Simulation summary

monoclinic WTaAlO7 (space group P21/c, No. 14) by r2SCAN+rVV10 → ΔEf -2.86 eV/atom
rhombohedral Hf2FeCuO6 (space group R3, No. 146) by r2SCAN+U → ΔEf -2.73 eV/atom
rhombohedral Al3BiTe3 (space group R-3m, No. 166) by r2SCAN+rVV10 → ΔEf -0.35 eV/atom
cubic Fe3Ti3N (space group Fd-3m, No. 227) by r2SCAN → ΔEf -0.73 eV/atom
MnPdPt (space group Pm) by r2SCAN → ΔEf -0.51 eV/atom
monoclinic AsTeO4Br (space group P21/m, No. 11) by r2SCAN+rVV10 → ΔEf -1.05 eV/atom
LiPt2Al (space group P4/mmm) by r2SCAN → ΔEf -1.00 eV/atom
tetragonal Bi2YNa2Cs (space group P-4, No. 81) by r2SCAN → ΔEf -0.72 eV/atom
monoclinic AgRuO5P (space group C2/c, No. 15) by HSE06+D3 → ΔEf -1.41 eV/atom
tetragonal ordered Mg0.5Zn2.5Ir (space group P4/mmm, No. 123) by r2SCAN → ΔEf -0.30 eV/atom
orthorhombic dilithium hydroxide chloride (space group Pnma, No. 62) by r2SCAN → ΔEf -1.82 eV/atom
tetragonal BeMn2Ba2As2Te2 (space group P-4m2, No. 115) by r2SCAN+rVV10 → ΔEf -1.05 eV/atom
orthorhombic CoSi2Bi (space group Immm, No. 71) by r2SCAN+rVV10 → ΔEf 0.34 eV/atom
Zr2Co3Al (space group R-3m) by r2SCAN → ΔEf -0.33 eV/atom
monoclinic HfPdO4 (space group P2/m, No. 10) by r2SCAN → ΔEf -2.08 eV/atom
orthorhombic AgInO5As (space group Pnma, No. 62) by r2SCAN+rVV10 → ΔEf -1.25 eV/atom
RuAs4 (space group P21/c), no spin by r2SCAN+rVV10 → ΔEf -0.22 eV/atom
monoclinic W2InYN6 (space group P21/c, No. 14) by r2SCAN → ΔEf -0.73 eV/atom
monoclinic GaIn2CuO5 (space group C2/m, No. 12) by r2SCAN → ΔEf -1.67 eV/atom
Sc2TiSnO6 (space group R-3) by r2SCAN+rVV10 → ΔEf -3.18 eV/atom
orthorhombic AlYAs2 (space group Pmn21, No. 31) by r2SCAN+rVV10 → ΔEf -1.18 eV/atom
trigonal Ti7Te8 (space group P3m1, No. 156) by r2SCAN+rVV10 → ΔEf -0.84 eV/atom
triclinic TaSnGaS5 (space group P-1, No. 2) by r2SCAN+rVV10 → ΔEf -0.82 eV/atom
monoclinic Al2Ni2O5 (space group C2/m, No. 12) by r2SCAN+U → ΔEf -2.41 eV/atom